Simulation summary

monoclinic Y2FeAlO6 (P2_1/c, no. 14) was studied in r²SCAN+U, where its absolute value of the nuclear quadrupole coupling constant of aluminum equals 1.94 MHz and its maximum aluminum nuclear quadrupole resonance (NQR) frequency equals 0.569 MHz.

Within r²SCAN+rVV10, C16H12N2O8Zn (Fdd2) is found to have an absolute value of the nuclear quadrupole coupling constant of zinc of 4.68 MHz and a maximum zinc nuclear quadrupole resonance (NQR) frequency of 1.38 MHz.

Within r2SCAN meta-GGA, hexagonal Gd2Co2I (P-6m2, no. 187) is found to have an absolute value of the nuclear quadrupole coupling constant of iodine of 241 MHz and a maximum iodine nuclear quadrupole resonance (NQR) frequency of 72.4 MHz.

hexagonal Sc2InN (P6_3/mmc, no. 194) was studied in r2SCAN meta-GGA, where its absolute value of the nuclear quadrupole coupling constant of indium equals 533 MHz, its maximum indium nuclear quadrupole resonance (NQR) frequency equals 88.8 MHz, its N-site Vzz equals 0.27 ×10²¹ V/m², its electric field gradient asymmetry η at the nitrogen nucleus equals 0.00, its absolute value of the nuclear quadrupole coupling constant of nitrogen equals 0.132 MHz and its maximum nitrogen nuclear quadrupole resonance (NQR) frequency equals 0.099 MHz.

Within r2SCAN meta-GGA, L10-ordered MnGa is found to have an absolute value of the nuclear quadrupole coupling constant of gallium of 16.5 MHz and a maximum gallium nuclear quadrupole resonance (NQR) frequency of 8.26 MHz.

Within r²SCAN+rVV10, orthorhombic Na2MnTe2 (Ibam, no. 72) is found to have an absolute value of the nuclear quadrupole coupling constant of manganese of 6.11 MHz, a maximum manganese nuclear quadrupole resonance (NQR) frequency of 1.73 MHz, a Te-site Vzz of -11.7 ×10²¹ V/m² and an electric field gradient asymmetry η at the tellurium nucleus of 0.51.

tetragonal Pr2BiO2 (I4/mmm, no. 139) was studied in r2SCAN meta-GGA, where its absolute value of the nuclear quadrupole coupling constant of oxygen equals 0.527 MHz and its maximum oxygen nuclear quadrupole resonance (NQR) frequency equals 0.158 MHz.

trigonal GdCrSeO6 (P-31c, no. 163) was studied in r²SCAN+U, where its absolute value of the nuclear quadrupole coupling constant of oxygen equals 8.42 MHz and its maximum oxygen nuclear quadrupole resonance (NQR) frequency equals 2.43 MHz.